Calculated properties

crystal & space group & case & functional & remark & E_f [eV] \\
\hline
ordered Ba2Si0.5Ge0.5 & R-3m & neutral Ba vacancy (V(Ba)) (next to 3 Ge and 1 Si), 24 atoms per supercell, pure elements as reference & PET-OMat-S (machine-learned potential) & - & 1.53 \\
TiAl7 & Fm-3m & neutral Al-on-Ti antisite (Al(Ti)), 32-atom host supercell, Al-rich regime & SevenNet-0 (machine-learned potential) & - & 0.30 \\
YAlN2 & P-4m2 & neutral Y vacancy (V(Y)), 32 atoms per supercell, pure elements as reference & DFT-PBEsol & - & 7.25 \\
PdCr2Te4 & I41/amd & neutral Te-on-Cr antisite (Te(Cr)), 28 atoms per supercell, pure elements as reference & DFT-r2SCAN & - & 1.80 \\
Hg3SSeTe & Imm2 & neutral Se-on-Te antisite (Se(Te)), 30 atoms per supercell, pure elements as reference & r2SCAN+D4 & - & -0.18 \\
Ba3In3Ga2 & P63/mmc & neutral N interstitial, 32-atom cell, from the pure elements & PET-OMat-S (machine-learned potential) & - & -0.05 \\
Cd3Zn4Te7 & R3m & neutral Te vacancy (V(Te)) (site 6 of 7), 42 atoms per supercell, pure elements as reference & DFT-r2SCAN & - & 2.66 \\
Nb4AsP3 & Cm & neutral Nb vacancy (site 1 of 8), 32-atom cell, from the pure elements & r2SCAN+D3(BJ)+SOC & doubtful: it includes the strain energy of another functional's geometry & 4.64 \\
Zr4MoIn3 & P4/mmm & neutral Mo-on-Zr antisite (Mo(Zr)) (12-fold site), 32 atoms per supercell, pure elements as reference & DFT-r2SCAN & - & 2.11 \\
GaAl3PAs3 & P3m1 & neutral Ga vacancy (V(Ga)), 32 atoms per supercell, pure elements as reference & MACE-MPA-0 (machine-learned potential) & - & 3.29 \\
Y2Pd4Ga3Ge & P-4m2 & neutral Pd vacancy (V(Pd)) (site 2 of 3), 30 atoms per supercell, pure elements as reference & DFT-HSE06 & doubtful: it includes the strain energy of another functional's geometry & 1.93 \\
Ti3Ta2Ge3 & P63/mcm & neutral Ti vacancy (V(Ti)), 32 atoms per supercell, pure elements as reference & DFT-PBEsol & - & 2.67 \\
Hf3ZrS2Se6 & - & neutral Hf vacancy (V(Hf)) (site 3 of 3) in a sheet, 36 atoms per supercell, pure elements as reference & DFT-PBEsol & - & 5.99 \\
Ta5W5Mo2 & C2/m & neutral Ta vacancy (V(Ta)) (next to 2 Mo, 2 Ta and 4 W), 36 atoms per supercell, pure elements as reference & r2SCAN+D3(BJ)-ATM & - & 4.25 \\
Zr3In2Al & P4/mmm & neutral H in an interstitial position (H(i)), 24 atoms per supercell, pure elements as reference & DFT-r2SCAN & - & -0.08 \\
MgLaRh4 & F-43m & neutral Mg-on-La antisite (Mg(La)), 24 atoms per supercell, pure elements as reference & DFT-HSE06 & doubtful: it includes the strain energy of another functional's geometry & 1.43 \\
Rb2AgBr3Cl & Amm2 & neutral Ag vacancy (V(Ag)), 28 atoms per supercell, pure elements as reference & DFT-PBEsol & - & 1.68 \\
In5Sn2Bi4 & P2/m & neutral In vacancy (V(In)) (site 2 of 3), 33 atoms per supercell, pure elements as reference & DFT-PBEsol & doubtful & 0.25 \\
YZnRhGe2 & I-4m2 & neutral Y vacancy (V(Y)), 25 atoms per supercell, pure elements as reference & r2SCAN+D3(BJ)-ATM & - & 4.40 \\
Zr2Ti4MoN7 & P-1 & neutral Ti vacancy (V(Ti)) (site 2 of 2), 42 atoms per supercell, pure elements as reference & r2SCAN-L & doubtful: it includes the strain energy of another functional's geometry & 2.32 \\
ZnGa2SnN4 & I-4 & neutral O in an interstitial position (O(i)), 40 atoms per supercell, pure elements as reference & SevenNet-0 (machine-learned potential) & - & 1.28 \\
Bi2Sb2S3Te3 & C2/m & neutral S vacancy (V(S)) (6-fold site), 30 atoms per supercell, pure elements as reference & DFT (LDA) & doubtful: it includes the strain energy of another functional's geometry & 2.45 \\
RhPd3Ge4 & Pm & neutral Ge vacancy (V(Ge)) (site 2 of 4), 32 atoms per supercell, pure elements as reference & PET-MAD-S 1.6 (machine-learned potential) & - & 1.28 \\
PdNi5Se8 & I-4m2 & neutral Pd-on-Se antisite (Pd(Se)) (next to 4 Ni), 28 atoms per supercell, pure elements as reference & DFT-HSE06 & doubtful: it includes the strain energy of another functional's geometry & 1.12 \\
LaPd3In2 & P63/mmc & neutral La self-interstitial (La(i)), 36 atoms per supercell, pure elements as reference & vdW-DF-C09 & doubtful: it includes the strain energy of another functional's geometry & 1.58 \\
Sn5TeSe5 & P-1 & neutral Sn vacancy (V(Sn)) (site 1 of 3), 33 atoms per supercell, pure elements as reference & r2SCAN+SOC & doubtful: it includes the strain energy of another functional's geometry & 0.29 \\
SnGe7Si4 & Pm & neutral H in an interstitial position (H(i)), 24 atoms per supercell, pure elements as reference & revTPSS & doubtful: it includes the strain energy of another functional's geometry & 1.28 \\
LaZn3N3 & P63/mmc & neutral La vacancy (V(La)), 42 atoms per supercell, pure elements as reference & BLYP & doubtful: it includes the strain energy of another functional's geometry & 5.37 \\
Li2MgCdBi2 & P-4m2 & neutral Bi vacancy, 24-atom cell, from the pure elements & DFT-PBEsol & - & 2.17 \\
BaPd4BiP2 & P4/mmm & neutral P vacancy (V(P)), 32 atoms per supercell, pure elements as reference & DFT-HSE06 & doubtful: it includes the strain energy of another functional's geometry & 1.69 \\
Al6As5Sb & C222 & neutral Sb-on-Al antisite (Sb(Al)) (next to 4 As), 24 atoms per supercell, pure elements as reference & DFT-PBEsol & - & 2.38 \\
IrB3 & P63/mmc & neutral B vacancy (4-fold site), 32-atom cell, Ir-rich & DFT-r2SCAN & - & 0.40 \\